OFR2 run on Ru₂P₂SeS [P1̄], P-1 order with 64% unlike pairs (remark: doubtful: it includes the strain energy of another functional's geometry) finished: configurational energy relative to the ordered P1̄ structure containing 36% unlike pairs = 2.543 meV atom⁻¹